Calculated properties

DFT-PBEsol gives Nb₆WSi [No. 200] a bulk modulus of 204 GPa.
DFT (r2SCAN) predicts that PbVO₃ [No. 11] has a bulk modulus of 53 GPa.
DFT-PBEsol predicts that CoPt₅ [No. 123] has a bulk modulus of 276 GPa.
PET-OMat-S (machine-learned potential) gives TiCrMn₂Rh₁₂ [No. 139] a bulk modulus of 162 GPa.
EAM (force field) gives WMo₆ [No. 139] a bulk modulus of 276 GPa.
DFT (r2SCAN) gives CaAuZn₂Ge [No. 107] a bulk modulus of 79 GPa.
hybrid DFT (HSE06) predicts that Lu₃C₂ [No. 164] has a bulk modulus of 62 GPa.
vdW-DF-cx predicts that Sn2CdO2I2 [C2/m] has a bulk modulus of 36 GPa.
hybrid DFT (HSE06) predicts that PtAs [No. 194] has a bulk modulus of 153 GPa.
PET-OMat-S (machine-learned potential) predicts that Hf2ScN [P63/mmc] has a bulk modulus of 112 GPa.
PET-OMat-S (machine-learned potential) gives Li₂PbGeS₃Se [No. 9] a bulk modulus of 23 GPa.
SevenNet-l3i5 (machine-learned potential) gives MgIn₂HfO₆ [No. 148] (keeping the MgLa₂HfO₆ lattice) a bulk modulus of 90 GPa.